Computed values

Compound, Symmetry, System, Theory, Result
CaMo2O5, P21/m, biaxially strained by +1.5% in the (100) plane, PBEsol+DMFT, highest long-lived on-site d-electron moment in the paramagnetic (PM) phase 0.173 Bohr magnetons; max. instantaneous d moment 1.610 Bohr magnetons; quasiparticle mass enhancement 1.127
Ta2V2CN3, Pmm2, -, PBEsol+DMFT, highest long-lived on-site d-electron moment in the paramagnetic (PM) phase 0.315 Bohr magnetons; max. instantaneous d moment 1.773 Bohr magnetons; quasiparticle mass enhancement 1.336
ordered Hf0.5Ti0.5IrAgGa, P-4m2, -, PBEsol+DMFT, highest long-lived on-site d-electron moment in the paramagnetic (PM) phase 0.144 Bohr magnetons; max. instantaneous d moment 1.560 Bohr magnetons; quasiparticle mass enhancement 1.058
MnIrRhSn, Pmmm, using the MnCoIrSn cell parameters, PBEsol+DMFT, highest long-lived on-site d-electron moment in the paramagnetic (PM) phase 3.669 Bohr magnetons; max. instantaneous d moment 3.808 Bohr magnetons
LaMn2Sb2, P-3m1, -, PBEsol+DMFT, highest long-lived on-site d-electron moment in the paramagnetic (PM) phase 3.668 Bohr magnetons; max. instantaneous d moment 3.783 Bohr magnetons
VReS3Te, P3m1, using the MoReS3Te cell parameters, PBEsol+DMFT, highest long-lived on-site d-electron moment in the paramagnetic (PM) phase 0.470 Bohr magnetons; max. instantaneous d moment 1.827 Bohr magnetons; quasiparticle mass enhancement 1.203
CsVF3, Pm-3m, -, PBEsol+DMFT, highest long-lived on-site d-electron moment in the paramagnetic (PM) phase 2.970 Bohr magnetons; max. instantaneous d moment 3.003 Bohr magnetons
ordered MgHf0.5Ti0.5O3, R3, -0.75% strain applied along the [0001] axis, PBEsol+DMFT, highest long-lived on-site d-electron moment in the paramagnetic (PM) phase 0.000 Bohr magnetons; max. instantaneous d moment 1.159 Bohr magnetons
LaMnSi, P4/nmm, using the LaMnGe cell parameters, PBEsol+DMFT, highest long-lived on-site d-electron moment in the paramagnetic (PM) phase 1.913 Bohr magnetons; max. instantaneous d moment 2.618 Bohr magnetons; quasiparticle mass enhancement 3.188
CoNiAgIr, Pmm2, -0.5% strain applied along the [010] axis, PBEsol+DMFT, highest long-lived on-site d-electron moment in the paramagnetic (PM) phase 1.198 Bohr magnetons; max. instantaneous d moment 1.770 Bohr magnetons; quasiparticle mass enhancement 2.616
NbIn, P21/m, -, PBEsol+DMFT, highest long-lived on-site d-electron moment in the paramagnetic (PM) phase 0.066 Bohr magnetons; max. instantaneous d moment 1.732 Bohr magnetons; quasiparticle mass enhancement 1.113
WTi3C4, P-6m2, -, PBEsol+DMFT, highest long-lived on-site d-electron moment in the paramagnetic (PM) phase 0.144 Bohr magnetons; max. instantaneous d moment 1.519 Bohr magnetons; quasiparticle mass enhancement 1.093
VAu, P4/nmm, using the TiAu cell parameters, PBEsol+DMFT, highest long-lived on-site d-electron moment in the paramagnetic (PM) phase 0.991 Bohr magnetons; max. instantaneous d moment 2.190 Bohr magnetons; quasiparticle mass enhancement 2.063
Y3Co2Ga, P4/mmm, "(001) plane strained biaxially by -2.25%, remaining dimensions unchanged", PBEsol+DMFT, highest long-lived on-site d-electron moment in the paramagnetic (PM) phase 0.533 Bohr magnetons; max. instantaneous d moment 1.511 Bohr magnetons; quasiparticle mass enhancement 1.998
Ti3SnO8, P-43m, using the Zr3SnO8 cell parameters, PBEsol+DMFT, highest long-lived on-site d-electron moment in the paramagnetic (PM) phase 0.027 Bohr magnetons; max. instantaneous d moment 1.138 Bohr magnetons
Ru5Al2, R-3m, using the Fe5Al2 cell parameters, PBEsol+DMFT, highest long-lived on-site d-electron moment in the paramagnetic (PM) phase 0.647 Bohr magnetons; max. instantaneous d moment 1.652 Bohr magnetons; quasiparticle mass enhancement 1.490
BaNbNO2, P4mm, -, PBEsol+DMFT, highest long-lived on-site d-electron moment in the paramagnetic (PM) phase 0.000 Bohr magnetons; max. instantaneous d moment 1.461 Bohr magnetons
Cr4Ru, I4/m, biaxially strained by -2% in the (001) plane, PBEsol+DMFT, highest long-lived on-site d-electron moment in the paramagnetic (PM) phase 0.229 Bohr magnetons; max. instantaneous d moment 1.951 Bohr magnetons; quasiparticle mass enhancement 1.272
NaLaRuH6, F-43m, +6.75% shear strain between [001] and [110], PBEsol+DMFT, highest long-lived on-site d-electron moment in the paramagnetic (PM) phase 0.000 Bohr magnetons; max. instantaneous d moment 1.287 Bohr magnetons
CdCuOS, P4/nmm, -, PBEsol+DMFT, highest long-lived on-site d-electron moment in the paramagnetic (PM) phase 0.729 Bohr magnetons; max. instantaneous d moment 0.880 Bohr magnetons
HfRh2Ga, Immm, -, PBEsol+DMFT, highest long-lived on-site d-electron moment in the paramagnetic (PM) phase 0.020 Bohr magnetons; max. instantaneous d moment 1.204 Bohr magnetons; quasiparticle mass enhancement 1.056
TiPt2O6, P-31m, -, PBEsol+DMFT, highest long-lived on-site d-electron moment in the paramagnetic (PM) phase 0.000 Bohr magnetons; max. instantaneous d moment 1.150 Bohr magnetons
Fe2BC, Amm2, -, PBEsol+DMFT, highest long-lived on-site d-electron moment in the paramagnetic (PM) phase 1.274 Bohr magnetons; max. instantaneous d moment 2.119 Bohr magnetons; quasiparticle mass enhancement 2.795
body-centered cubic Mo, -, biaxially strained by +0.8% in the (110) plane, PBEsol+DMFT, highest long-lived on-site d-electron moment in the paramagnetic (PM) phase 0.000 Bohr magnetons; max. instantaneous d moment 1.748 Bohr magnetons; quasiparticle mass enhancement 1.103